Calculated properties

crystal & space group & case & method & remark & result \\
\hline
titanium(III) nitride & Fm3̄m & ordered alloy formed by replacing 1 out of every 8 N atoms with P, neutral Ti8N7P cell of symmetry Fm-3m, in tension along [100], other stresses relaxed & DFT-r2SCAN & - & volumetric strain at a tensile strain of 1% 0.7 %; volumetric strain at a tensile strain of 2.5% 1.6 %; volumetric strain at a tensile strain of 5% 3.3 %; volumetric strain at a tensile strain of 7.5% 5.0 %; volumetric strain at a tensile strain of 10% 6.8 %; volumetric strain at a tensile strain of 12.5% 8.4 % \\
MoF₅ adsorbed on Si-terminated Mo₃Si(110) with 17.7 × 10¹⁴ atoms/cm² of predeposited Si & - & 1.35 nm² cell & r2SCAN+rVV10//rev-vdW-DF2 & the same calculation in rev-vdW-DF2 missed its lab check on clean surfaces; the surface itself rearranges; an adsorbed state may be short-lived; the search may have missed a lower arrangement of the layer & change in adsorption energy relative to the clean surface (positive = weaker binding) 0.68 eV \\
the reaction CCHCH2CHC* → CCHCHCHC* + H* on Pt(111) & - & - & r2SCAN+rVV10//rev-vdW-DF2 & the same calculation in rev-vdW-DF2 missed its lab check & forward activation barrier from the adsorbed reactant 1.22 eV \\
the gas-phase ligand exchange MoHCl4 + SiH4 → MoH2Cl3 + SiH3Cl & - & - & transition-state theory with Eckart tunneling on r2SCAN-D4//ωB97X-D3(BJ) (ωB97X-V for some structures) & not checked against measurements & log10(k_∞/cm³ molecule⁻¹ s⁻¹) at 100 °C -20.6; log10(k_∞/cm³ molecule⁻¹ s⁻¹) at 200 °C -19.2; log10(k_∞/cm³ molecule⁻¹ s⁻¹) at 300 °C -18.2; log10(k_∞/cm³ molecule⁻¹ s⁻¹) at 400 °C -17.4 \\
sphalerite-type BeO with Zn occupying 50% of the cation sublattice & - & stress-free, one quasi-random Be24Zn24O48 cell & r2SCAN+rVV10 & not checked against measurements & energy above the wurtzite phase 10.2 meV per formula unit \\
clean Ru(0001) surface & - & band of the in-plane vibration of H bonded to three Ru (the lower in wavenumber of 2 such; one mode per cell) at the reacting site after the step OMe* → H2C=O* + H* (earlier: OMe is adsorbed alone), 1.0 nm² cell & rev-vdW-DF2 & such values missed their lab check in r2SCAN+rVV10; the product may have lower forms & band position (harmonic approximation) 744 cm⁻¹ \\
Si dangling bond bonded to two O atoms and one Si atom near the interface between SiO₂ and Si(111) & - & 1.4 Å into the amorphous SiO2 from interface 1, total charge 0, reaction: Si-H + H′2 → Si-H′ + HH′ & DFT-HSE06 & one path at one site in one model; this method missed its lab check & E_a (forward) 2.04 eV; activation energy of the reverse reaction 2.04 eV; reaction energy 0.00 eV \\
bare, unpassivated (0001) surface of the α polymorph of Al₂O₃ & - & surface O atom (bonded to 2 Al, and to B of the adsorbate; 0.3 Å above the adsorbate-free surface's top heavy atom) beside the adsorbed product of the step BCl3 → BCl2* + Cl*, coverage 0.73 per nm² & r2SCAN ΔSCF on r2SCAN+rVV10 geometries & its lab check passed, but had no case like this; the product may have lower forms & O 1s BE (vs. E_vac of the adsorbate-free surface, one-point calibration to experiment) 538.61 eV; O 1s binding energy shift relative to the substrate peak 3.28 eV; initial-state term of ΔE_B(O 1s) relative to the substrate line 2.96 eV; O 1s final-state shift vs. the substrate line 0.32 eV \\
amorphous oxide with a metal composition of In:Ga:Zn = 1:3:2 & - & Ga atom (bonded to 4 O; 2.08 Å from the defect) at an O vacancy (charge +2; the missing O was bonded to 3 Ga; nearest metals Ga at 1.9 Å, Ga at 2.1 Å, Ga at 2.4 Å, Ga at 3.3 Å and Ga at 3.3 Å) & HSE06 on r2SCAN geometries & such values missed their lab check; a learned potential made the glass; includes a lasting rearrangement of the glass & ⁷¹Ga C_Q 30.6 MHz \\
amorphous In-Ga-Zn oxide (In:Ga:Zn = 1:3:6) & - & O atom (neighbours Zn at 1.93 Å (which has 4 O), Zn at 2.03 Å (3 O), Zn at 2.03 Å (4 O), Zn at 2.08 Å (5 O); 3.26 Å from the defect) at an O vacancy holding one H (charge -1; as H on metal; the missing O was bonded to 1 In, 1 Ga and 2 Zn; nearest metals Zn at 1.6 Å, Zn at 1.8 Å, Ga at 2.2 Å, In at 2.3 Å and Zn at 2.6 Å) & HSE06 ΔSCF on r2SCAN geometries & not checked against measurements; a learned potential made the glass; it may ionize in a larger cell; metals trap two of the electrons, and in HSE06 such forms are almost never as stable as charge +1; without the cell's charged background, about 0.2 eV higher per unit of positive charge & O 1s chemical shift in binding energy, referenced to the average of all O sites in the defect-free film -0.80 eV \\
dipalladium silicide & P6̄2m & Cr atom occupying a Pd lattice site, the lowest of the inequivalent sites, rich limits set by the pure elements or spontaneous vacancies, ignoring other compounds & DFT-r2SCAN & not checked against measurements & dissolution energy of Cr from bulk Cr (Pd-rich) 0.89 eV; dissolution energy of Cr from bulk Cr (Si-rich) -0.15 eV \\
bond cleavage in adsorbed MoF₅ yielding MoF₄* + F* on the Mo/Si termination of tetragonal MoSi₂(110) & - & - & harmonic transition-state theory on optB88-vdW//rev-vdW-DF2 & the same calculation in rev-vdW-DF2 missed its lab check on barriers; it probably has a faster way to split & log10(k_1/s⁻¹), forward step, T = 200 °C 9.0; log10(k_1/s⁻¹), forward step, T = 300 °C 9.8; log10(k_1/s⁻¹), forward step, T = 400 °C 10.3; log10(k_rev/s⁻¹) at 300 °C, per site at unit coverages 3.5; log10 of the reactive sticking coefficient at 300 °C 0.0 \\
rutile SnO2 & P42/mnm & Ca on Sn's site, net spin 3 μB at charge +1 and 2 μB at charge 0 & DFT-r2SCAN & the spin is unsure; a lower electronic state was found; one charge would lose its carrier to a band; from an extrapolated curve; such barriers missed their lab check, and real ones can be far lower & classical electron capture barrier at charge +1 from the configuration coordinate diagram 2.36 eV \\
second saddle point on the path by which HF and H₃O⁺ together cleave the Si–Ge bond of the SiGe model compound Si(GeH₃)₂(OH)-GeH₃ in water & - & 3 further explicit waters, etchant at 1 mol/L, its parts already together, associative path; at this point: Si-Ge breaks and H transfer & B3LYP-D4/C-PCM & - & Si–Ge distance to the leaving group 3.249 Å; imaginary frequency magnitude 53 cm⁻¹ \\
monoclinic gallium sesquioxide & - & P atom occupying an O lattice site, on the O site with 3 Ga neighbours at a mean 1.91 Å, net spin 0 μB at charge +3 and 1 μB at charge +2, in a metastable form at charge +3 & DD-r2SCAN & it has rearranged away from the named sites; a lower electronic state was found; one charge is never the lowest (negative U); one vibration describes it poorly; such values missed their lab check & HR factor, q = +3, starting at the q = +2 geometry 37; effective mode energy in charge state +3, one-dimensional +3/+2 configuration coordinate 68 meV; effective mode energy in charge state +2, one-dimensional +3/+2 configuration coordinate 36 meV \\
perovskite SrHfO₃ with 1 Zn and 2 Ta both substituting for Hf per 8 formula units & - & lowest arrangement found, stress-free, space group P-1, pseudocubic axes a ≤ b ≤ c, single domain at 0 K and fixed strain & r2SCAN+rVV10 with PBEsol's Born charges and ε∞ & this method missed its lab check & average static permittivity ⟨ε_s⟩ 32.3; ε_a(0) 32.1; static dielectric constant along b 33.2; ε_c(0) 31.6 \\
aqueous Si(SiH₃)₃-H + OH⁻ reaction (Si-H cleavage, Si cluster model) & - & no further explicit waters, etchant at 1 mol/L, associative path & ωB97M-V/SMD//B3LYP-D4 & this method missed its lab check; with so few waters the separated reactants lie too high, so the etchant seems too reactive & ΔG(separated reactants → reactant complex) at 25 °C 16.8 kJ/mol; Gibbs free energy change for forming the intermediate adduct from the separated reactants at 25 °C -18.3 kJ/mol; ΔG‡ of TS2 (Si–H scission with H transfer, 25 °C) measured from the separated reactants 27.6 kJ/mol; ΔG_PC relative to isolated reactants (T = 25 °C) -71.2 kJ/mol \\
beryllium telluride & F4̄3m & (111) intrinsic stacking fault & PBEsol on r2SCAN geometries & - & change in electron potential energy across the fault in the direction of the cation face -0.046 eV \\
Cu & Fm-3m & adsorbed atomic Si on the (111) surface, unreconstructed, with the A step (close-packed, with a square microfacet), on the vicinal (557) surface with terraces 12.4 Å wide, one Si per 7.6 Å of step & DFT-PBEsol & the same calculation in r2SCAN+rVV10 missed its lab check & energy gain on moving from the preferred terrace site to the preferred step site (positive if more stable at the step) 1.05 eV; change in step energy per unit length on moving Si from the terrace to the step -138 meV/Å; base-10 logarithm of the occupation of the most favourable step site relative to the most favourable terrace site (dilute Boltzmann approximation, 25 °C) 17.7; base-10 logarithm of the occupation of the most favourable step site relative to the most favourable terrace site (dilute Boltzmann approximation, 200 °C) 11.2; base-10 logarithm of the occupation of the most favourable step site relative to the most favourable terrace site (dilute Boltzmann approximation, 400 °C) 7.8 \\
adsorbed HF on the mixed Ru/Si-terminated (110) surface of CsCl-type RuSi with a precoverage of 14.4 F atoms per nm² & - & 0.97 nm² cell & RPBE//rev-vdW-DF2 & the same calculation in rev-vdW-DF2 missed its lab check on clean surfaces; the surface itself rearranges; the layer rearranges into a lower form than its reference; an adsorbed state may be short-lived; the layer has a lower arrangement that the search missed; the search may have missed a lower arrangement of the layer; may include a further rebuilding of the surface; the layer is metastable & E_ad (negative = bound) 0.28 eV \\
bare CoSi2(111), ending in a Si-Co-Si trilayer & - & surface Co atom (bonded to 7 Si, and to Si of the adsorbate; 0.6 Å below the adsorbate-free surface's top heavy atom) beside reacted SiI4 (split into I2Si (on Co and Si) and 2 × I (on Co and Si)), coverage 0.91 per nm² & r2SCAN on r2SCAN+rVV10 geometries & other products may be lower & Co Bader charge (ground state) -1.25 e; Bader charge on Co in the core-hole state, including the charge of the hole -0.89 e \\
protolytic cleavage of a ligand from InCl₃ by (CH₃)₂NNH₂ yielding In(CH₃N(CH₃)NH)Cl₂ and HCl in the gas phase & - & - & PW6B95-D3(BJ)//ωB97X-D3(BJ) & - & enthalpy of reaction at 298 K 78.7 kJ/mol \\
RhSi & P213 & B20 structure, in shear on (001) along [010], other stresses relaxed & DFT-r2SCAN & - & energy increase ΔE relative to the unsheared crystal at 1.4% shear strain 0.8 meV/atom; energy increase ΔE relative to the unsheared crystal at 3.5% shear strain 5.0 meV/atom; energy increase ΔE relative to the unsheared crystal at 7% shear strain 19.7 meV/atom; energy increase ΔE relative to the unsheared crystal at 10.5% shear strain 42.9 meV/atom; energy increase ΔE relative to the unsheared crystal at 12.2% shear strain 57.1 meV/atom; energy increase ΔE relative to the unsheared crystal at 14% shear strain 72.5 meV/atom \\
hexagonal boron nitride & - & Al atom occupying a B lattice site neighboring a Si atom occupying a B lattice site, at the measured lattice, charge -1, atom: Al with 4 N at 1.74 to 2.09 Å, part of the defect & HSE06 ΔSCF on r2SCAN geometries & such values missed their lab check, which had only other elements & Al 2p core-level binding energy shift relative to substitutional Al on the B site in charge state 0 -0.58 eV \\